Calculated properties

AlAs5BGa3 [R3m, #160] by HSE06 hybrid DFT → calculated band gap 0.66 eV
C12H10Cl2CdN2O4 [P-1] by DD-r²SCANH → calculated band gap 5.53 eV
zincblende Si0.5Ge0.5, -3.6% strain along the [001] axis, no transverse cell relaxation by r2SCAN meta-GGA → calculated band gap 0.29 eV; vs experiment: Si0.5Ge0.5 (alloy, amorphous): optical gap 1.45 eV (film, hydrogenated a-Si,Ge:H, about 50 at.% Ge, glow discharge, Tauc plot)
ordered CsMgZn3As1.5P1.5 [C2, #5], C2 ordering, 67% unlike pairs by HSE06 hybrid DFT → calculated band gap 1.17 eV
CrHgRu2Zn [Pmmn, #59] by optB86b-vdW → calculated band gap 0.00 eV
Ba2Pt [R-3m] by r2SCAN meta-GGA → calculated band gap 0.00 eV
TaWNiAl [F-43m] by r2SCAN meta-GGA → calculated band gap 0.00 eV
RuNi6Cu5 [Immm] by TM → calculated band gap 0.00 eV
Pb2Se3SiTe [P21/m, #11] by B3LYP → calculated band gap 1.98 eV
Fr3CsBrCl3 [Amm2] by r2SCAN meta-GGA → calculated band gap 4.75 eV
TbMnSb2 [P4/nmm], -1.2% biaxial strain in the (001) plane by HSE06 hybrid DFT → calculated band gap 0.00 eV
CdK2Si [Cmcm, #63] by r²SCAN0 → calculated band gap 1.17 eV